Relaxed structures from a DFT study of an O vacancy near the interface of Hf0.5Zr0.5O2/SiO2 on Si(001)

They can include metastable forms and reference structures, such as a clean host or a free molecule. Learned potentials proposed many of the starting structures, and made any amorphous part.

A periodic cell (H4Hf17O129Si122Zr16, charge +1, net moment 1 μB), relaxed in r2SCAN:
288
Lattice="10.8885 0 0 0 10.8885 0 1.0861 -0.355 38.0228" pbc="T T T"
O 2.775 2.76 0.09
O 8.136 8.231 0.212
Si 3.929 3.91 0.253
Si 1.748 7.264 0.294
Si 1.528 1.749 0.398
Si 9.335 9.339 0.381
Si 4.012 9.442 0.4
Si 7.107 6.997 0.521
Si 7.411 1.873 0.586
Si 9.097 3.631 0.595
Si 2.752 0.098 1.625
Si 5.566 2.86 1.649
Si 2.824 5.563 1.55
Si 5.514 8.225 1.727
Si 0.11 8.26 1.663
Si 8.355 0.108 1.763
Si 10.906 2.793 1.819
Si 8.249 5.439 1.81
Si 4.188 1.439 2.977
Si 1.463 4.224 3.01
Si 6.916 9.607 3.049
Si 4.168 6.842 3.052
Si 9.688 6.84 3.052
Si 1.445 9.628 3.052
Si 9.697 1.365 3.207
Si 6.836 4.167 3.154
Si 2.835 2.814 4.349
Si 5.535 0.079 4.388
Si 8.257 2.772 4.445
Si 0.14 5.524 4.445
Si 2.816 8.239 4.388
Si 8.296 8.223 4.387
Si 0.162 0.033 4.526
Si 5.51 5.532 4.486
Si 6.898 1.412 5.781
Si 1.524 1.456 5.793
Si 4.161 4.136 5.79
Si 9.647 4.145 5.783
Si 1.483 6.892 5.787
Si 6.934 6.887 5.79
Si 4.194 9.592 5.766
Si 9.643 9.554 5.804
Si 8.277 0.053 7.123
Si 5.551 2.784 7.13
Si 11.018 2.792 7.147
Si 2.831 5.524 7.138
Si 5.572 8.248 7.145
Si 2.864 0.079 7.155
Si 8.292 5.508 7.151
Si 11.007 8.209 7.164
Si 4.237 1.43 8.523
Si 9.639 1.412 8.484
Si 6.919 4.131 8.496
Si 1.484 4.173 8.502
Si 4.215 6.859 8.499
Si 9.654 6.859 8.535
Si 1.489 9.581 8.497
Si 6.947 9.597 8.511
Si 10.981 0.029 9.835
Si 2.882 2.836 9.84
Si 5.618 0.077 9.876
Si 8.273 2.76 9.856
Si 5.575 5.497 9.865
Si 11.018 5.5 9.889
Si 2.874 8.233 9.859
Si 8.292 8.23 9.885
Si 1.493 1.427 11.077
Si 9.616 4.131 11.204
Si 1.512 6.874 11.225
Si 6.921 6.862 11.231
Si 4.285 9.579 11.205
Si 6.959 1.408 11.294
Si 4.249 4.153 11.278
Si 9.635 9.586 11.276
Si 2.9 0.131 12.405
Si 10.999 2.703 12.441
Si 8.275 5.509 12.586
Si 2.899 5.564 12.609
Si 5.619 8.227 12.644
Si 11.043 8.228 12.59
Si 8.266 0.013 12.708
Si 5.614 2.779 12.666
Si 1.474 4.084 13.72
Si 1.611 9.654 13.76
Si 4.221 1.349 13.93
Si 9.733 1.368 13.942
Si 9.675 6.861 13.942
Si 6.959 4.161 14.043
Si 4.2 6.952 14.06
Si 6.947 9.528 14.171
Si 2.58 2.56 15.07
Si 10.886 5.23 15.079
Si 0.513 0.234 15.187
Si 8.682 3.014 15.201
Si 3.229 8.808 15.221
Si 5.035 10.443 15.249
Si 5.804 5.805 15.329
Si 8.193 7.89 15.478
O 1.515 1.449 15.633
O 9.793 4.135 15.697
O 7.005 6.816 15.782
H 0.793 5.863 16.155
O 3.054 3.369 16.402
O 8.143 2.235 16.536
O 11.166 10.297 16.593
H 5.298 -0.005 16.65
O 2.442 8.67 16.687
O 5.093 5.437 16.751
O 8.869 8.128 16.971
Si 1.253 9.392 17.543
Si 2.586 3.412 17.948
Si 7.851 2.755 18.037
O 6.466 3.588 17.957
O 10.011 5.946 17.995
O 1.058 4.002 18.057
Si 5.296 4.686 18.154
Si 9.759 7.537 18.201
O 11.191 8.286 18.243
O 9.223 3.502 18.527
O 2.675 1.924 18.555
Si 10.5 4.528 18.628
O 3.809 4.237 18.659
O 1.964 10.277 18.701
O 7.468 1.533 19
O 5.921 5.621 19.33
Si 2.082 0.783 19.511
O 8.994 7.757 19.651
O 0.588 1.298 19.91
O 6.684 10.1 20.005
O 10.765 4.783 20.202
Si 7.557 0.57 20.275
O 9.15 0.261 20.46
Si 6.413 5.224 20.821
O 2.967 0.609 20.856
Si 10.414 1.037 21.069
O 7.872 4.59 21.081
Si 9.236 8.017 21.236
Hf 6.043 8.813 21.326
O 5.352 4.161 21.477
O 6.405 6.687 21.548
O 10.436 8.961 21.566
O 7.115 1.233 21.676
O 3.325 5.761 21.722
Zr 9.774 4.487 21.813
O 10.068 2.421 21.916
O 4.199 8.242 21.98
O 9.386 6.621 22.112
O 7.902 8.608 22.071
O 2.913 3.152 22.196
Si 3.962 4.365 22.237
O 1.6 7.67 22.211
O 11.07 0.287 22.357
Si 3.071 7.175 22.441
O 5.456 10.276 22.612
Hf 3.199 1.04 22.759
Zr 0.735 9.23 23.142
O 11.364 4.804 23.167
O 2.629 9.984 23.303
Zr 7.635 6.639 23.374
Hf 6.642 0.849 23.561
O 4.942 1.925 23.605
O 1.658 1.808 23.754
O 3.912 4.579 23.902
O 6.518 5.005 23.879
Hf 10.493 1.549 23.962
O 8.474 1.963 24.039
O 8.919 4.873 23.973
O 3.388 7.184 24.116
O 5.927 7.599 24.131
Hf 1.909 3.819 24.191
Zr 4.487 9.192 24.169
O 11.539 7.838 24.737
Zr 10.503 6.022 24.763
O 8.795 7.457 24.839
O 10.697 10.634 24.79
O 6.323 10.138 24.927
Hf 5.091 5.916 25.049
O 3.784 0.294 25.137
Zr 7.586 3.608 25.069
O 11.057 3.072 25.286
O 1.457 5.464 25.505
O 6.638 1.672 25.571
Zr 4.597 2.194 25.751
O 2.761 3.009 25.938
O 5.652 4.015 26.009
Hf 2.2 7.302 26.084
O 3.766 8.741 26.105
O 6.782 6.262 26.382
O 3.823 6.033 26.6
O 8.716 9.73 26.592
O 9.865 5.994 26.667
Hf 8.388 7.562 26.833
Hf 10.613 10.442 26.826
Zr 6.906 10.618 26.799
O 1.541 0.774 26.921
O 8.075 3.727 26.978
O 1.33 9.106 26.962
Zr 3.106 10.457 26.979
O 10.015 1.462 27.105
Hf 1.003 2.717 27.176
O 4.793 0.882 27.406
O 6.633 8.762 27.639
Zr 6.567 4.902 27.948
O 1.907 6.835 28.142
O 7.377 1.124 28.22
O 10.473 3.91 28.248
O 10.029 7.887 28.165
O 2.319 3.738 28.385
Hf 8.968 2.489 28.46
O 4.963 3.664 28.54
Zr 3.423 5.461 28.581
O 8.105 6.139 28.625
Hf 10.031 5.831 28.814
O 5.296 6.392 28.949
O 10.683 10.321 28.948
O 2.811 9.694 28.991
Zr 0.879 8.519 29.075
Zr 5.698 1.871 29.24
O 0.957 1.839 29.431
O 7.369 3.431 29.472
Hf 5.968 8.281 29.482
O 5.539 10.424 29.691
O 3.819 1.464 29.939
Hf 2.416 2.904 30.257
O 11.111 6.91 30.294
O 9.311 1.826 30.365
O 2.894 5.079 30.469
O 7.568 8.126 30.529
Hf 3.741 10.347 30.567
Zr 10.941 0.464 30.693
O 9.642 4.604 30.785
O 4.547 8.439 30.931
O 0.903 9.299 31.044
O 5.913 2.471 31.315
Zr 7.982 3.197 31.488
O 2.048 0.819 31.646
O 1.121 3.535 31.752
Si 10.658 4.375 32.008
O 3.574 3.318 32.122
O 7.158 4.925 32.142
Si 7.841 8.374 32.1
Hf 11.276 7.68 32.158
O 2.482 7.181 32.321
O 7.537 9.92 32.426
O 9.954 0.102 32.458
O 9.331 7.914 32.483
Si 4.905 2.552 32.588
Zr 2.612 5.107 32.568
O 7.828 1.669 32.733
O 11.322 5.681 32.676
O 3.29 9.802 32.705
O 6.604 7.545 32.876
Hf 4.203 7.939 32.93
Si 2.828 0.436 33.042
O 4.344 1.071 32.976
O 4.786 5.911 32.992
Si 8.457 0.226 33.059
O 9.784 3.535 33.124
Si 6.427 5.886 33.175
O 5.468 3.313 33.915
O 1.97 0.725 34.35
O 2.463 5.415 34.516
O 7.143 5.732 34.623
O 8.255 0.051 34.674
Si 9.986 3.405 34.792
O 11.802 7.62 34.754
O 3.569 7.819 34.812
O 11.519 2.854 35.101
O 3.467 2.548 35.344
O 8.78 2.5 35.328
O 9.634 4.895 35.322
Si 2.358 6.844 35.258
O 9.163 7.431 35.31
Si 5.098 2.805 35.442
Si 1.958 1.912 35.481
O 6.181 1.582 35.607
Si 8.432 5.986 35.578
Si 7.791 1.244 35.662
Si 10.643 7.71 35.978
O 5.377 3.841 36.666
O 2.221 6.529 36.84
O 10.814 9.144 36.779
O 1.847 1.24 36.945
O 7.853 5.949 37.086
O 8.12 0.815 37.168
H 5.75 9.677 37.222
H 10.651 3.678 37.272
O 3.995 7.98 37.911

A periodic cell (H4Hf17O129Si122Zr16, charge +2), relaxed in HSE06:
288
Lattice="10.8885 0 0 0 10.8885 0 1.0861 -0.355 38.0228" pbc="T T T"
O 2.796 2.724 0.117
O 8.248 8.093 0.172
Si 3.954 3.863 0.276
Si 1.548 1.717 0.418
Si 1.798 7.192 0.422
Si 9.348 9.265 0.399
Si 4.026 9.389 0.42
Si 7.134 6.953 0.543
Si 7.437 1.832 0.602
Si 9.115 3.586 0.637
Si 2.768 0.057 1.631
Si 2.876 5.493 1.629
Si 5.588 2.81 1.665
Si 0.132 8.224 1.692
Si 5.55 8.197 1.742
Si 8.366 0.049 1.769
Si 10.931 2.752 1.844
Si 8.253 5.389 1.839
Si 4.204 1.395 2.988
Si 1.479 4.172 3.052
Si 4.219 6.807 3.085
Si 9.693 6.799 3.069
Si 1.474 9.597 3.071
Si 6.935 9.569 3.076
Si 9.718 1.31 3.21
Si 6.846 4.117 3.177
Si 5.552 0.046 4.402
Si 8.278 2.723 4.448
Si 2.857 2.766 4.371
Si 2.844 8.201 4.4
Si 8.315 8.186 4.407
Si 0.179 -0.008 4.542
Si 0.156 5.492 4.461
Si 5.54 5.489 4.516
Si 1.541 1.415 5.808
Si 6.916 1.377 5.791
Si 4.178 4.098 5.805
Si 9.661 4.105 5.787
Si 6.957 6.849 5.81
Si 1.503 6.859 5.795
Si 9.662 9.517 5.818
Si 4.214 9.559 5.777
Si 8.295 0.02 7.129
Si 5.571 2.75 7.138
Si 2.848 5.491 7.144
Si 2.883 0.043 7.165
Si 11.035 2.758 7.151
Si 8.315 5.47 7.161
Si 5.59 8.214 7.152
Si 11.029 8.176 7.172
Si 4.254 1.399 8.527
Si 9.655 1.382 8.485
Si 1.499 4.141 8.503
Si 6.935 4.099 8.5
Si 4.23 6.828 8.501
Si 9.675 6.825 8.537
Si 1.507 9.55 8.502
Si 6.965 9.567 8.513
Si 10.997 0 9.831
Si 2.898 2.808 9.837
Si 5.636 0.048 9.874
Si 8.289 2.731 9.855
Si 5.592 5.468 9.861
Si 11.037 5.47 9.889
Si 2.892 8.205 9.859
Si 8.31 8.2 9.88
Si 1.509 1.4 11.068
Si 9.63 4.107 11.196
Si 1.529 6.848 11.219
Si 6.934 6.837 11.221
Si 4.302 9.553 11.201
Si 6.974 1.381 11.289
Si 4.263 4.127 11.271
Si 9.651 9.56 11.267
Si 2.918 0.11 12.394
Si 11.012 2.677 12.426
Si 2.918 5.543 12.599
Si 8.291 5.49 12.57
Si 5.636 8.202 12.634
Si 11.059 8.204 12.577
Si 8.281 -0.014 12.696
Si 5.628 2.755 12.653
Si 1.486 4.064 13.695
Si 1.627 9.633 13.741
Si 4.234 1.331 13.919
Si 9.744 1.346 13.924
Si 9.686 6.843 13.926
Si 6.972 4.145 14.018
Si 4.216 6.934 14.05
Si 6.963 9.502 14.153
Si 2.587 2.546 15.05
Si 10.895 5.207 15.051
Si 0.527 0.216 15.159
Si 8.689 2.997 15.175
Si 3.246 8.794 15.201
Si 5.053 10.421 15.223
Si 5.824 5.787 15.313
Si 8.207 7.873 15.467
O 1.525 1.431 15.596
O 9.8 4.115 15.657
O 7.024 6.796 15.758
H 0.794 5.83 16.136
O 3.035 3.366 16.382
O 8.143 2.232 16.512
H 5.322 -0.035 16.625
O 11.183 10.283 16.563
O 5.123 5.412 16.735
O 2.466 8.673 16.67
O 8.878 8.117 16.96
Si 1.271 9.39 17.518
Si 2.58 3.417 17.928
Si 7.861 2.745 18.013
O 6.465 3.558 17.959
O 10.026 5.954 17.996
O 1.062 4.018 18.061
Si 5.306 4.665 18.14
Si 9.777 7.542 18.19
O 11.209 8.286 18.218
O 2.654 1.93 18.534
O 9.221 3.513 18.495
O 3.814 4.229 18.631
Si 10.499 4.53 18.619
O 1.965 10.281 18.68
O 7.509 1.518 18.979
O 5.926 5.595 19.321
Si 2.065 0.789 19.484
O 9.033 7.774 19.649
O 0.568 1.288 19.889
O 6.684 10.109 19.999
O 10.731 4.763 20.201
Si 7.554 0.577 20.268
O 9.139 0.264 20.502
O 2.945 0.635 20.833
Si 6.392 5.22 20.822
Si 10.415 1.045 21.066
O 7.846 4.597 21.12
Si 9.232 8.016 21.239
Hf 6.033 8.812 21.3
O 5.318 4.177 21.481
O 6.374 6.685 21.54
O 10.398 8.974 21.636
O 7.085 1.256 21.652
O 3.301 5.793 21.729
Zr 9.754 4.496 21.809
O 10.065 2.429 21.916
O 4.195 8.268 21.988
O 9.372 6.615 22.108
O 7.88 8.579 22.051
O 2.876 3.192 22.197
Si 3.931 4.396 22.235
O 1.599 7.723 22.208
O 11.099 0.313 22.35
Si 3.061 7.211 22.44
O 5.491 10.258 22.611
Hf 3.146 1.079 22.728
Zr 0.739 9.264 23.148
O 11.317 4.817 23.179
O 2.641 10.019 23.308
Zr 7.612 6.643 23.351
Hf 6.616 0.876 23.532
O 4.894 1.914 23.587
O 1.635 1.853 23.759
Hf 10.478 1.584 23.946
O 3.89 4.603 23.9
O 6.501 5.022 23.892
O 8.45 1.998 24.039
O 8.89 4.894 23.982
O 3.374 7.217 24.115
O 5.915 7.608 24.128
Hf 1.884 3.857 24.2
Zr 4.488 9.216 24.158
Zr 10.47 6.053 24.75
O 11.51 7.868 24.726
O 10.685 -0.214 24.783
O 8.759 7.459 24.824
O 6.289 10.177 24.931
Hf 5.076 5.935 25.048
Zr 7.559 3.633 25.069
O 3.761 0.324 25.17
O 11.039 3.088 25.296
O 6.602 1.707 25.546
O 1.419 5.505 25.493
Zr 4.566 2.209 25.728
O 2.741 3.042 25.945
O 5.63 4.036 26.02
Hf 2.18 7.342 26.061
O 3.741 8.778 26.089
O 6.746 6.292 26.399
O 3.792 6.054 26.589
O 8.698 9.764 26.575
O 9.835 6.023 26.654
Zr 6.91 -0.225 26.77
Hf 8.364 7.586 26.814
Hf 10.604 10.472 26.813
O 1.523 0.801 26.94
O 8.034 3.755 26.982
O 1.318 9.139 26.954
Zr 3.091 10.488 26.97
O 9.999 1.488 27.122
Hf 0.98 2.743 27.172
O 4.756 0.95 27.412
O 6.607 8.828 27.62
Zr 6.549 4.937 27.945
O 1.912 6.878 28.128
O 10.016 7.916 28.134
O 7.328 1.159 28.218
O 10.442 3.932 28.263
Hf 8.931 2.518 28.447
O 2.284 3.791 28.401
Zr 3.408 5.502 28.542
O 4.947 3.718 28.572
O 8.079 6.17 28.619
Hf 10.009 5.87 28.795
O 5.251 6.444 28.927
O 10.669 10.338 28.939
O 2.801 9.713 28.983
Zr 0.861 8.531 29.051
Zr 5.66 1.91 29.227
Hf 5.901 8.346 29.436
O 0.954 1.865 29.461
O 7.344 3.455 29.484
O 5.471 10.454 29.691
O 3.795 1.502 29.958
Hf 2.405 2.948 30.25
O 11.091 6.94 30.255
O 9.292 1.852 30.355
O 2.91 5.143 30.47
O 7.492 8.225 30.492
Hf 3.682 10.388 30.57
Zr 10.92 0.482 30.654
O 9.613 4.629 30.844
O 4.513 8.477 30.956
O 0.911 9.332 31.006
O 5.908 2.476 31.329
Zr 7.972 3.22 31.47
O 2.027 0.818 31.666
O 1.13 3.639 31.745
Si 10.652 4.447 32.049
O 3.57 3.377 32.116
Si 7.786 8.423 32.056
O 7.142 4.931 32.162
Hf 11.225 7.783 32.169
O 9.938 0.081 32.408
O 2.471 7.226 32.386
O 9.251 7.91 32.416
Zr 2.592 5.175 32.477
O 7.504 9.955 32.468
Si 4.883 2.584 32.585
O 7.866 1.713 32.749
O 11.337 5.756 32.706
O 6.569 7.577 32.846
O 3.286 9.827 32.782
Hf 4.198 7.985 32.9
Si 8.467 0.258 33.036
O 4.303 1.117 32.985
O 4.778 5.951 32.994
Si 2.799 0.464 33.064
O 9.838 3.591 33.189
Si 6.419 5.921 33.161
O 5.449 3.319 33.928
O 11.365 8.336 34.243
O 1.934 0.767 34.364
O 2.581 5.28 34.554
O 7.149 5.796 34.616
O 8.359 0.087 34.673
Si 10.026 3.463 34.841
O 3.732 7.71 34.933
O 11.549 2.906 35.176
O 3.495 2.512 35.39
O 8.816 2.556 35.368
Si 5.119 2.786 35.449
O 9.659 4.969 35.366
O 9.092 7.488 35.393
Si 1.971 1.924 35.518
Si 2.914 6.492 35.472
Si 10.396 8.371 35.455
O 6.24 1.594 35.598
Si 8.408 5.992 35.609
Si 7.851 1.276 35.662
O 5.374 3.822 36.683
O 10.8 9.16 36.761
O 2.311 6.364 36.926
O 1.859 1.222 36.967
O 7.823 5.941 37.101
O 8.171 0.809 37.158
H 5.735 9.602 37.216
H 10.646 3.643 37.31
O 4.021 7.895 37.948

A periodic cell (H4Hf17O129Si122Zr16, charge +1, net moment 1 μB), relaxed in HSE06:
288
Lattice="10.8885 0 0 0 10.8885 0 1.0861 -0.355 38.0228" pbc="T T T"
O 2.793 2.718 0.11
O 8.219 8.136 0.231
Si 3.934 3.878 0.269
Si 1.711 7.241 0.276
Si 1.539 1.718 0.407
Si 9.375 9.263 0.383
Si 3.998 9.391 0.391
Si 7.136 6.963 0.533
Si 7.424 1.843 0.605
Si 9.1 3.597 0.631
Si 2.806 5.534 1.532
Si 2.755 0.058 1.625
Si 8.366 0.05 1.746
Si 5.571 2.826 1.662
Si 0.132 8.228 1.7
Si 5.523 8.195 1.713
Si 10.916 2.755 1.83
Si 8.247 5.401 1.84
Si 4.189 1.403 2.977
Si 1.465 4.197 3.01
Si 4.166 6.812 3.032
Si 6.916 9.577 3.044
Si 9.689 6.808 3.067
Si 1.456 9.607 3.07
Si 9.694 1.32 3.198
Si 6.832 4.131 3.171
Si 2.836 2.785 4.343
Si 5.538 0.048 4.385
Si 8.261 2.734 4.441
Si 0.143 5.492 4.449
Si 2.828 8.209 4.385
Si 8.293 8.195 4.387
Si 0.16 0.006 4.532
Si 5.5 5.507 4.481
Si 1.523 1.433 5.79
Si 6.899 1.381 5.777
Si 4.159 4.108 5.786
Si 9.647 4.112 5.778
Si 1.489 6.864 5.781
Si 6.929 6.859 5.784
Si 9.642 9.525 5.803
Si 4.199 9.564 5.762
Si 8.279 0.026 7.119
Si 2.866 0.053 7.145
Si 5.553 2.757 7.121
Si 11.019 2.766 7.143
Si 2.832 5.498 7.132
Si 8.291 5.48 7.14
Si 5.574 8.222 7.141
Si 11.01 8.182 7.156
Si 4.237 1.406 8.513
Si 9.639 1.388 8.476
Si 1.484 4.149 8.494
Si 6.919 4.106 8.485
Si 4.215 6.835 8.49
Si 9.654 6.832 8.522
Si 1.491 9.557 8.486
Si 6.949 9.573 8.504
Si 10.983 0.005 9.821
Si 8.273 2.738 9.844
Si 2.883 2.814 9.828
Si 2.876 8.213 9.847
Si 5.619 0.055 9.864
Si 5.577 5.473 9.851
Si 11.019 5.478 9.877
Si 8.294 8.205 9.872
Si 1.493 1.405 11.06
Si 9.615 4.112 11.189
Si 6.92 6.84 11.213
Si 1.513 6.855 11.209
Si 4.287 9.559 11.193
Si 6.959 1.387 11.28
Si 4.249 4.133 11.262
Si 9.637 9.565 11.259
Si 2.903 0.115 12.387
Si 10.998 2.682 12.421
Si 5.614 2.761 12.647
Si 2.903 5.549 12.591
Si 8.276 5.492 12.567
Si 5.622 8.205 12.627
Si 11.045 8.209 12.571
Si 8.268 -0.009 12.688
Si 1.474 4.068 13.692
Si 1.613 9.637 13.738
Si 4.22 1.335 13.912
Si 9.731 1.349 13.921
Si 9.673 6.846 13.921
Si 6.958 4.147 14.019
Si 4.204 6.936 14.046
Si 6.952 9.505 14.147
Si 2.577 2.55 15.049
Si 10.88 5.209 15.047
Si 0.515 0.22 15.157
Si 8.676 2.996 15.177
Si 3.234 8.798 15.196
Si 5.041 10.425 15.215
Si 5.813 5.79 15.315
Si 8.198 7.875 15.466
O 1.512 1.436 15.594
O 9.785 4.118 15.655
O 7.012 6.802 15.757
H 0.777 5.832 16.134
O 3.028 3.362 16.386
O 8.139 2.23 16.519
H 5.308 -0.032 16.617
O 11.176 10.291 16.566
O 5.118 5.417 16.741
O 2.458 8.681 16.669
O 8.871 8.112 16.962
Si 1.264 9.397 17.52
Si 2.578 3.416 17.934
Si 7.859 2.746 18.021
O 6.465 3.563 17.958
O 10.026 5.955 18.006
O 1.061 4.02 18.066
Si 5.305 4.668 18.145
Si 9.772 7.543 18.195
O 11.202 8.291 18.216
O 2.651 1.931 18.544
O 9.221 3.513 18.496
O 3.813 4.227 18.633
Si 10.498 4.531 18.63
O 1.961 10.285 18.684
O 7.501 1.526 18.995
O 5.926 5.594 19.329
Si 2.068 0.788 19.499
O 9.03 7.779 19.654
O 0.572 1.286 19.907
O 6.683 10.112 20.012
O 10.732 4.759 20.21
Si 7.554 0.579 20.283
O 9.141 0.266 20.5
O 2.952 0.63 20.843
Si 6.403 5.221 20.829
Si 10.414 1.043 21.082
O 7.855 4.589 21.113
Si 9.237 8.014 21.246
Hf 6.041 8.813 21.322
O 5.329 4.178 21.49
O 6.392 6.687 21.545
O 10.415 8.962 21.634
O 7.094 1.249 21.673
O 3.311 5.789 21.738
Zr 9.757 4.491 21.826
O 10.07 2.427 21.927
O 4.202 8.262 21.989
O 9.371 6.611 22.109
O 7.893 8.587 22.064
O 2.896 3.185 22.208
Si 3.943 4.394 22.25
O 1.609 7.714 22.22
O 11.085 0.302 22.365
Si 3.071 7.207 22.452
O 5.495 10.258 22.632
Hf 3.165 1.07 22.745
O 11.328 4.811 23.185
Zr 0.745 9.256 23.161
O 2.645 10.012 23.312
Zr 7.62 6.645 23.371
Hf 6.631 0.868 23.56
O 4.911 1.911 23.602
O 1.643 1.841 23.754
O 3.899 4.604 23.91
O 6.51 5.025 23.9
Hf 10.487 1.575 23.968
O 8.462 1.992 24.049
O 8.901 4.893 23.986
O 3.387 7.215 24.125
O 5.923 7.61 24.137
Hf 1.894 3.846 24.211
Zr 4.491 9.214 24.18
O 11.523 7.86 24.736
O 10.695 -0.227 24.793
Zr 10.484 6.049 24.76
O 8.774 7.459 24.834
O 6.298 10.171 24.958
Zr 7.565 3.63 25.08
Hf 5.084 5.932 25.067
O 3.772 0.312 25.171
O 11.059 3.078 25.304
O 1.434 5.497 25.498
O 6.616 1.707 25.557
Zr 4.582 2.197 25.746
O 2.757 3.027 25.943
O 5.638 4.031 26.023
Hf 2.193 7.326 26.086
O 3.752 8.77 26.104
O 6.762 6.284 26.401
O 3.805 6.054 26.609
O 8.703 9.761 26.589
O 9.854 6.02 26.66
Zr 6.901 -0.25 26.813
Hf 8.376 7.584 26.831
Hf 10.609 10.466 26.829
O 1.538 0.787 26.934
O 8.051 3.755 26.982
O 1.329 9.13 26.966
Zr 3.1 10.477 26.988
O 10.014 1.482 27.123
Hf 1.005 2.73 27.196
O 4.779 0.924 27.414
O 6.64 8.797 27.655
Zr 6.559 4.929 27.956
O 1.914 6.867 28.146
O 10.031 7.911 28.145
O 7.352 1.159 28.217
O 10.463 3.932 28.249
O 2.319 3.774 28.394
Hf 8.953 2.515 28.457
O 4.968 3.703 28.57
Zr 3.419 5.492 28.592
O 8.1 6.164 28.619
Hf 10.027 5.86 28.795
O 10.688 10.339 28.944
O 5.284 6.423 28.951
O 2.814 9.709 28.993
Zr 0.878 8.545 29.061
Zr 5.686 1.907 29.242
O 0.972 1.867 29.436
O 7.364 3.455 29.482
Hf 5.963 8.311 29.499
O 5.526 10.439 29.682
O 3.828 1.493 29.958
O 9.316 1.848 30.35
Hf 2.426 2.94 30.267
O 11.103 6.943 30.267
O 2.895 5.103 30.475
O 7.566 8.168 30.542
Hf 3.739 10.367 30.573
Zr 10.944 0.493 30.671
O 9.64 4.606 30.807
O 4.564 8.476 30.967
O 0.907 9.321 31.019
O 5.921 2.487 31.324
Zr 7.982 3.23 31.486
O 2.043 0.836 31.646
O 1.137 3.562 31.765
Si 10.669 4.393 32.019
O 3.589 3.368 32.128
Hf 11.289 7.706 32.132
Si 7.855 8.399 32.11
O 7.149 4.933 32.169
O 2.498 7.2 32.31
O 9.974 0.136 32.428
O 9.34 7.918 32.482
O 7.57 9.943 32.456
Si 4.906 2.579 32.591
Zr 2.613 5.142 32.577
O 11.344 5.712 32.64
O 7.863 1.702 32.719
O 3.289 9.831 32.714
O 6.626 7.572 32.89
Si 8.492 0.264 33.05
Si 2.82 0.462 33.041
O 4.33 1.105 32.971
Hf 4.195 7.964 32.968
O 4.81 5.954 33.06
O 9.817 3.575 33.159
Si 6.457 5.918 33.208
O 5.466 3.32 33.928
O 1.968 0.747 34.352
O 2.406 5.472 34.512
O 7.226 5.776 34.628
O 8.31 0.11 34.67
O 11.752 7.669 34.679
Si 10.021 3.449 34.822
O 3.493 7.857 34.827
O 11.54 2.868 35.139
O 8.797 2.56 35.349
Si 2.266 6.894 35.264
O 3.481 2.543 35.362
O 9.71 4.946 35.355
O 9.189 7.476 35.415
Si 10.463 8.486 35.378
Si 1.972 1.916 35.498
Si 5.11 2.802 35.451
O 6.211 1.596 35.601
Si 8.499 6.02 35.612
Si 7.824 1.291 35.663
O 5.381 3.82 36.688
O 2.084 6.597 36.843
O 10.893 9.123 36.814
O 1.865 1.222 36.95
O 7.883 5.926 37.098
O 8.146 0.836 37.161
H 5.722 9.634 37.21
H 10.632 3.65 37.305
O 3.987 7.926 37.903
